DFT results

Within HSE06-D3(BJ)//r²SCAN+rVV10, the reaction O-H* + SiCl4 → O-SiCl3* + HCl (first ligand exchange) on hydroxylated bixbyite In2O3(111), with 3.4 bridging OH per nm² (1.78 nm² cell) (remark: not checked against measurements; includes a rearrangement of the surface) is found to have an energy of adsorption of the unreacted species (exothermic taken as negative) of -1.68 eV. A Cl atom (bonded to 3 Pt of the surface) of the adsorbed product of the step WCl5 → WCl4* + Cl* on bare Pt(111) (coverage 0.94 per nm²) was studied in r²SCAN on r²SCAN+rVV10 geometries (remark: the program warned about the relaxation's electronic state; the product may have lower forms), where its ground-state q_Bader(Cl) equals -0.30 e, its Bader charge on Cl in the core-hole state, including the charge of the hole equals 0.04 e and its number of electrons gained by the adsorbate on core-hole formation from Bader analysis, which overestimates the charge transfer equals 0.72. Hf₀.₅Zr₀.₅O₂, polar orthorhombic phase (Pca21) ((101) epitaxial film, biaxial strain of +3%, alloy modelled by one Hf₁₆Zr₁₆O₆₄ SQS, spatially uniform switching via a tetragonal structure) was studied in r2SCAN (remark: not checked against measurements; the tetragonal structure is distorted), where its P_s = ΔP/2 along the c axis equals 38.5 μC/cm². Within r2SCAN, an H atom (of a hydroxyl; nearest O at 0.969 and 2.19 Å; its O has Ga at 2.24 Å (which has 6 O), In at 2.26 Å (5 O), In at 2.28 Å (6 O)) at interstitial H (charge -1; as a hydroxyl; nearest metals Ga at 2.4 Å, In at 2.6 Å, In at 2.7 Å, In at 2.8 Å and In at 2.9 Å) in amorphous InGaO_x (In/Ga = 3/1) (remark: such values missed their lab check, which had only other elements; a learned potential made the glass; metals trap two of the electrons, and in HSE06 such forms are almost never as stable as charge +1; includes a lasting rearrangement of the glass) is found to have a ²H quadrupolar coupling constant (C_Q) of 0.286 MHz and an EFG asymmetry parameter η of 0.03. Within r²SCAN with HSE06 band edges, a N_O center in zircon-type ZrSiO₄ (remark: a further charge may be stable; this method missed its lab check) is found to have a q_min (lowest stable charge state) of -1 e. the dissociation of adsorbed MoO₂Cl₂ into adsorbed MoO₂Cl and Cl on CH₃-precovered Mo(321) (7.2 CH₃ per nm²) (1.11 nm² of surface per periodic cell) was studied in r²SCAN+rVV10//rev-vdW-DF2 (remark: the same calculation in rev-vdW-DF2 missed its lab check on clean surfaces' barriers; the layer rearranges into a higher form than its reference, and a lower one may exist; the barrier may be too high, as the path starts above the reactants' lowest state; the search may have missed a lower arrangement of the layer; no saddle was found on the path), where its activation energy along the proposed path, from the adsorbed reactant equals 0.46 eV. Within HSE06, an O vacancy near the interface of SiO2 on relaxed Si0.25Ge0.75(001) (0.0 Å into the amorphous SiO2 from interface 1, at a site bonded to 2 Si) (remark: one site in one model; one charge is only metastable; this method missed its lab check; includes rebonding) is found to have an ε_vert(-1→0) − E_VBM(Si₀.₂₅Ge₀.₇₅) of 0.14 eV, a lattice relaxation energy following the vertical -1 → 0 transition of 3.17 eV and a configuration coordinate displacement ΔQ for the 0/-1 transition of 8.8 amu^½ Å. A Cu_Sb center in antimonselite (antimony(III) selenide) (Wyckoff 4c, CN = 5 (Se), d_avg = 2.84 Å) was studied in r²SCAN+rVV10 (remark: this charge state isn't settled), where its net atomic charge of Cu from Bader analysis, defect charge state +2 equals 0.47 e, its net atomic charge of Cu from Bader analysis, defect charge state -1 equals 0.53 e, its net atomic charge of Cu from Bader analysis, defect charge state -2 equals 0.37 e and its net atomic charge of Cu from Bader analysis, defect charge state -4 equals 0.36 e.